{"compound": "GaAlN2", "space_group": "P4/mmm, No. 123", "system": "(1 1 0) face, 8.3 Å film", "method": "PBEsol", "CBM depth below vacuum [eV]": 3.4}
{"compound": "MgZrN2", "space_group": "R-3m", "system": "(11-20) surface, 9.7 Å film", "method": "PBEsol", "CBM depth below vacuum [eV]": 2.3}
{"compound": "AlAs", "system": "thin film exposing the (10-10) face, about 14 Å thick, with P for the outermost As", "method": "PBEsol+D3", "CBM depth below vacuum [eV]": 4.0}
{"compound": "ZrTiS4", "space_group": "P2_1/m, No. 11", "system": "(0 1 0) face, 3.7 Å film", "method": "PBE", "CBM depth below vacuum [eV]": 4.9}